DFT results

According to PBE0, the silicon–fluorine complex (Si_Ga–F_i) in monoclinic InGaZnO4 (indium gallium zinc oxide) in No. 10 (ordered alloy) (remark: Si_Ga–F_i(0) can rearrange into a lower defect; Si_Ga–F_i can rearrange into a lower defect; F_i can rearrange into a lower defect) has an association energy for Si_Ga[+] + F_i[−] ⇌ (Si_Ga-F_i)[0] (isolated defects minus complex) of 0.36 eV. According to r²SCAN with HSE06 band edges, Bi on In's site in Bi3InMo2O12 in C2/c (in the growth that favours it most) (remark: further charges may be stable) has a formation energy with the Fermi level at midgap of 0.36 eV. According to r²SCAN with HSE06 band edges, antisite tin on the barium sublattice (Sn_Ba) in rhombohedral BaSnF6 (barium hexafluorostannate) in No. 148 (remark: further charges may be stable) has a 0–0 transition energy for electron capture starting from charge state +2 of 4.87 eV, a reorganisation energy λ for electron capture by a centre of charge +2 of 2.54 eV, an average phonon energy for electron capture in charge state +2 of 43 meV, a lower bound on the Huang–Rhys factor S for electron capture in charge state +2 of 59.6, a configuration-coordinate crossing-point barrier for electron capture by the +2 charge state of 0.54 eV and a peak photon energy emitted if electron capture by the +2 charge state is radiative of 2.33 eV. At the r²SCAN with HSE06 band edges level, a nitrogen monovacancy (V_N) in trigonal Sr3P6O6N8 in No. 147 (Wyckoff position 6g (0.03, 0.33, 0.39), in equilibrium with the host's decomposition products) (remark: further charges may be stable) shows a formation energy at the VBM for charge state +1 of -0.79 eV, a formation energy at the VBM for charge state 0 of 2.50 eV, a formation energy at the VBM for charge state -1 of 5.50 eV, a formation energy at the VBM for charge state -2 of 9.91 eV and a formation energy at the VBM for charge state -3 of 14.92 eV. At the r²SCAN with HSE06 band edges level, a phosphorus monovacancy (V_P) in hexagonal AgSrP in No. 194 (in the growth regime where the defect forms most readily) shows a formation energy at the VBM for charge state +2 of 2.12 eV, a formation energy at the VBM for charge state +1 of 1.37 eV and a formation energy at the VBM for charge state 0 of 1.97 eV. At the r2SCAN meta-GGA level, the silicon–zirconium complex (Si_Al–Zr_Al) in alpha-aluminum(III) oxide (remark: some electrons of Si_Al–Zr_Al(-4) may be the host's own; some electrons of Si_Al(-3) may be the host's own) shows an association energy for Si_Al[3−] + Zr_Al[−] ⇌ (Si_Al-Zr_Al)[4−] (isolated defects minus complex) of 2.07 eV. According to r2SCAN meta-GGA, the Ag–Cu exchange defect in tetragonal Al2CuAgS4 in No. 121 (charge: 0) has a formation energy of a pair of neighbouring anti-site defects of 0.13 eV. According to HSE06 hybrid DFT, the (102) surface of BaAgSeF in P4/nmm (ending in AgF over Se, from the bulk band edges) has an electron affinity (EA) of 2.31 eV. According to r2SCAN meta-GGA, a neutral sulfur monovacancy (V_S) in pyrite-type zinc disulfide (S-rich conditions) has a defect formation energy without geometry optimisation of 1.74 eV and a change in total magnetization of 0.0 μ_B. According to DD-RSH-CAM, zinc-site lithium (Li_Zn) in tetragonal ZnHgS2 in No. 115 has a (+/−) charge transition level above the VBM of 0.37 eV and a (+/−) charge transition level below the CBM of 1.54 eV. According to r2SCAN meta-GGA, tetragonal Cu2BiO4(211) in No. 88 (outermost layer BiO, subsurface O) has a vacuum work function of 4.73 eV. At the r2SCAN meta-GGA level, a single calcium impurity atom in orthorhombic Sc5Ge4 in No. 62 (remark: it replaces Sc) shows an enthalpy of dissolution per solute atom at saturation of 0.35 eV and a relaxation volume ΔV_rel of 6.2 Å³ per solute atom. At the r2SCAN meta-GGA level, the (001) surface of LaCuAl3 in I4mm (ending in La over Al) shows a vacuum work function of 2.69 eV. At the r²SCAN+U level, the (0001) surface of MnPdTeO6 in P-31c (ending in half a plane of Mn over 3 O) shows an outward displacement of the outermost Mn atoms relative to the slab centre of -0.86 Å. According to r2SCAN meta-GGA, cubic GaNiTa(110) in No. 216 (outermost layer GaNiTa, subsurface GaNiTa) has a vacuum work function of 4.40 eV. At the r²SCAN with HSE06 band edges level, magnesium-site lithium (Li_Mg) in tetragonal Zn2HgMgS4 in No. 121 (in the growth regime where the defect forms most readily) shows a formation energy with the Fermi level at midgap of 0.11 eV. At the HSE06 hybrid DFT level, a configurationally random alloy of Ti0.744Zr0.256S2 in No. 164 shows a calculated E_gap of 0.94 eV. At the r²SCAN+rVV10 level, orthorhombic ZnMgSe2(100) in No. 31 (outermost layer ZnMgSe2, subsurface ZnMgSe2, from the bulk band edges) shows an electron affinity (EA) of 3.68 eV. At the DD-RSH-CAM level, an oxygen monovacancy (V_O) in ZrCuSiAs-type ZnLaAsO in No. 129 (remark: further charges may be stable) shows a (2+/+) charge transition level above the VBM of 0.59 eV and a (2+/+) charge transition level below the CBM of 0.98 eV. According to r²SCAN with HSE06 band edges, arsenic-site molybdenum (Mo_As) in monoclinic Zn3(AsO4)2 (trizinc diarsenate) in No. 14 has a number of unpaired spins in charge state +1 of 0.00, a number of unpaired spins in charge state 0 of 1 and a number of unpaired spins in charge state -1 of 0.00. At the r2SCAN meta-GGA level, Ba and Ge on each other's sites in yavapaiite-type BaGe(PO4)2 in C2/m (charge: 0) (remark: ends as another defect, in which an exchanged atom lies far from the site that it was given) shows a formation energy of a pair of neighbouring anti-site defects of 7.02 eV. According to r²SCAN+rVV10 with HSE06 band edges, hydrogen at an interstitial site (H_i) in trigonal Nb3TeI7 in No. 156 has a (+/0) charge transition level above the VBM of 0.59 eV and a (+/0) charge transition level below the CBM of 0.58 eV. At the r²SCAN+rVV10 level, the (010) face of monoclinic LiGaBr4 (lithium tetrabromogallate) in No. 14 (outermost layer 2 Br (out of GaBr3), subsurface GaBr (out of GaBr3), Br, Li, Li, Br and GaBr3) shows a tensile surface stress τ averaged over in-plane directions of 0.0 N/m. At the r2SCAN meta-GGA level, the (001) surface of kyanite-type Al2GeO5 in P-1 (ending in 2 O over Al) shows a γ_surf of 1.20 J/m^2. According to r2SCAN meta-GGA, a neutral Al vacancy in PdAl in P213 (Al-rich) has a formation energy E_f of 2.82 eV. At the r²SCAN with HSE06 band edges level, antisite gallium on the sulfur sublattice (Ga_S) in orthorhombic GaY3S6 in No. 36 (position 4a, x/a = 0, y/b = 0.46, z/c = 0.77) (remark: further charges may be stable) shows a (0/−) charge transition level above the VBM of 2.18 eV, a (0/−) charge transition level below the CBM of 0.91 eV, a (−/2−) charge transition level above the VBM of 2.73 eV, a (−/2−) charge transition level below the CBM of 0.36 eV, a (2−/3−) charge transition level above the VBM of 3.09 eV and a (2−/3−) charge transition level below the CBM of 0.00 eV. At the r²SCAN+rVV10 level, PaO2Br in Cmcm shows an area-normalized exfoliation energy of 13.8 meV/Å^2, a per-atom exfoliation energy of 29 meV/atom and a depth of the monolayer valence band maximum below the vacuum level of 7.90 eV. According to r²SCAN+rVV10 with HSE06 band edges, potassium-site strontium (Sr_K) in cubic caesium potassium antimonide (in the growth regime where the defect forms most readily) (remark: further charges may be stable) has a formation energy at the VBM for charge state +1 of -0.76 eV and a formation energy at the VBM for charge state 0 of 1.00 eV. At the r2SCAN meta-GGA level, orthorhombic V2CuBaO7(100) in No. 62 (outermost layer Ba, subsurface 2 O, from the bulk band edges) shows an E_vac − E_VBM of 4.52 eV. At the r2SCAN meta-GGA level, triclinic HfCa4N4(2-21) in No. 2 (outermost layer HfCa4N4, subsurface HfCa4N4, from the bulk band edges) shows an electron affinity (EA) of 1.15 eV. At the r²SCAN+rVV10 with HSE06 band edges level, antisite magnesium on the copper sublattice (Mg_Cu) in tetragonal MgCu2GeTe4 in No. 121 (in the growth regime where the defect forms most readily) shows a formation energy with the Fermi level at midgap of 0.54 eV. According to r2SCAN meta-GGA, trigonal Zn2Au2MgBa(01-12) in No. 164 (outermost layer Au, subsurface BaMgZn2) has a vacuum work function of 3.14 eV.